With ωB97X-D3(BJ), we obtain for gaseous Co(NH2NH)(EtCp) a dipole moment of 3.06 D. With ωB97M-V without VV10//ωB97X-D3(BJ), we obtain for gaseous BH(iPr)2 (name: diisopropylborane) a dipole moment of 0.62 D.